| crystal | space group | method | remark | magnetization M [μ_B/atom] |
|---|---|---|---|---|
| Na3BaMo4O12 | Im-3 | DFT (r2SCAN) | the magnetic order is undecided | 0.04 |
| Ni8Ir18Au | Immm | DFT (r2SCAN) | - | 0.00 |
| La2Mn2Ni15 | R-3m | DFT (r2SCAN) | - | 0.78 |
| Heusler Fe2VAl | - | DFT (r2SCAN) | - | 0.00 |
| orthorhombic Zr15N16 | No. 51 | DFT (r2SCAN) | - | 0.00 |
| cubic SrFeO3 (strontium ferrate(IV)) | No. 221 | hybrid DFT (HSE06) | - | 0.80 |
| monoclinic Sc2Ti2N5H | No. 5 | hybrid DFT (HSE06) | - | 0.00 |
| tetragonal BeAl2C2 | No. 122 | DFT (PBEsol) | - | 0.00 |
| monoclinic Ca6La6NiGe11 | No. 11 | DFT (r2SCAN) | the magnetic order is undecided | 0.02 |
| B23C18N23 | Cm | DFT (r2SCAN) | - | 0.00 |
| orthorhombic Bi2OF4 | No. 63 | DFT (r2SCAN) | - | 0.00 |
| tetragonal Cu2BeZrTe4 | No. 111 | hybrid DFT (HSE06) | - | 0.00 |
| orthorhombic K3TlNbO3F3 | No. 39 | r²SCAN+rVV10 | - | 0.00 |
| orthorhombic Sn4Os3O14 | No. 31 | DFT (r2SCAN) | - | 0.00 |
| orthorhombic Mn2GaO6 | No. 58 | DFT (r2SCAN) | the magnetic order is undecided | 0.00 |
| orthorhombic Fe3Co5 | No. 65 | DFT (r2SCAN) | - | 2.28 |
| SrCaNCl | P21/m | r²SCAN+rVV10 | - | 0.00 |
| monoclinic Ga3AlO6 | No. 11 | hybrid DFT (HSE06) | - | 0.00 |
| Ir9Pt12Cu2Zn4 | P-31m | DFT (LDA) | - | 0.00 |
| monoclinic LuCuSe2 | No. 12 | DFT (r2SCAN) | - | 0.00 |
| tetragonal Hf3TaPd5 | No. 129 | DFT (r2SCAN) | - | 0.00 |
| rhombohedral BeB31ON31 | No. 160 | DFT (r2SCAN) | - | 0.00 |
| Si2Se3S | C2 | r²SCAN+rVV10 | - | 0.00 |
| monoclinic Ag2Al2TeS3 | No. 5 | r²SCANh | - | 0.00 |
| orthorhombic Mo3O8(NO3)2 | No. 44 | rev-vdW-DF2 | - | 0.00 |
| CaZn3Al2 | Cmmm | DFT (r2SCAN) | - | 0.00 |
| KNbW6S14 | P-6 | r²SCAN+rVV10 | - | 0.00 |
| rhombohedral RhRu3Te8 | No. 148 | DFT (r2SCAN) | - | 0.00 |
| orthorhombic SnICl | No. 29 | r²SCAN+rVV10 | - | 0.00 |
| monoclinic Rb3TlCu2Nb2O2Te6 | No. 4 | DFT (r2SCAN) | - | 0.00 |
| Lu12AuTa3O28 | P-1 | r²SCANh | - | 0.00 |
| rhombohedral Rb6K2Na3InAl4F24 | No. 166 | DFT (r2SCAN) | - | 0.00 |